Simulation summary

Ge<sub>2</sub>Sb<sub>2</sub>Se<sub>2</sub>S<sub>3</sub> (Cm) by GGA-PBE => mean bond length at the S site for 5-fold coordination 2.819 Å
Li4GeS2O2 (Cmcm) by GGA-PBE => mean bond length at the S site for 5-fold coordination 2.386 Å